First-principles data

Calculations on interstitial H in the near-interface region of the HfO2/Ga-terminated GaAs(001) system (5.4 Å into the GaAs from interface 2, the lower cation-terminated (001) face of GaAs against HfO2, bonded to 1 As + 1 Ga at charge +1, bonded to 1 Ga at charge -1) with r2SCAN (remark: one site in one model; a metastable level in HSE06; its depth differs with its charge; the same calculation in HSE06 missed its lab check) yield a transition level above valence band of GaAs (0/-1) of 0.31 eV. Calculations on migration of the F interstitial in WC in P-6m2, No. 187 (on the way F takes a site of C and pushes that atom out, in the fastest direction, along [001], under 1 bar of F2, as if the solution stayed dilute and no compound formed) with r²SCAN+rVV10 + harmonic transition-state theory on rescaled r²SCAN geometries and vibrations (remark: not checked against measurements; a lower path may have been missed) yield a log10 of the permeability in atoms/(m s) (100 °C) of -61.6, a log10 of the permeability in atoms/(m s) (400 °C) of -26.0 and a log10 of the permeability in atoms/(m s) (800 °C) of -9.4. With RPBE, we obtain for diffusion of the Co self-interstitial along the coincidence interface of Si-terminated CoSi2(111) with N-terminated WC-type TaN(0001) (matched at 7:12 surface cells, rotated by 10.9°, TaN strained by -2.2% and -2.2%) (remark: the same calculation in r2SCAN missed its lab check; an idealized interface; not relaxed in its magnetic state; a lower structure may exist; the clean interface may be only metastable) a segregation energy from the same defect in bulk CoSi2 (negative if bound) of -0.11 eV. Calculations on the gas-phase dissociative electron attachment e⁻ + Hf(OMe)4(OMe2) → Hf(OMe)4⁻ + Me2O with r²SCAN-D4//ωB97X-D3(BJ) (remark: not checked against measurements) yield a thermochemical threshold energy at 0 K of 1.08 eV. With RPBE//r²SCAN+rVV10, we obtain for F-bearing a-Al2O3 + 5.4 HF(ads)/nm² in a rearranged geometry (1.11 nm² cell) (remark: a rebuilt layer, which a real surface needn't reach; one patch of a glass that a learned potential made) a shift of the vacuum level from the unmodified surface (against the potential deep in the slab) of -1.01 eV. Calculations on the reaction Al(CH3CH(CH2)CH3)(acac)* → Al(acac)* + CH3CH(CH2)CH3* on Al/Cu-terminated θ-CuAl2(101) (acac: acetylacetonate) with optB88-vdW//rev-vdW-DF2 (remark: the same calculation in rev-vdW-DF2 missed its lab check) yield an activation barrier from the adsorbed reactant of 1.11 eV. Calculations on an O interstitial neighboring P on the Si site (O_i–P_Si) in β-Si3N4 in P63/m, No. 176 (net spin 1 μB at charge -2 and 0 μB at charge -3, in a metastable form at charge -3) with r2SCAN (remark: one charge is never the lowest (negative U); one vibration describes it poorly; such barriers missed their lab check, and real ones can be far lower) yield a classical capture barrier from the configuration-coordinate curves (electron capture at charge -2) of 0.88 eV, a Marcus capture barrier (electron capture at charge -2) of 0.12 eV and a Marcus capture barrier (hole capture at charge -3) of 0.57 eV. With RPBE//rev-vdW-DF2, we obtain for the reaction Ni(Me-amd)2* → Ni(CH3NC(CH3)NCH2)(Me-amd)* + H* on Ni/Si-terminated NiSi(010) (axes b < a < c) (Me-amd: N,N'-dimethylacetamidinate) (remark: the surface itself rearranges; the barrier may be too low, as DFT didn't follow the whole path; may include a sideways shift of the top layer, which this method favours) an activation barrier from the adsorbed reactant of 1.11 eV.